DFT results

r2SCAN run on Si-site Ta at the symmetric tilt grain boundary with (112) boundary plane and [1-10] tilt axis in C11b WSi₂, substituting for Si 2.8 Å from the boundary plane, one solute atom per 0.82 nm² (remark: not checked against measurements) finished: segregation energy from a substitutional site in bulk WSi2 (negative if bound) = -1.01 eV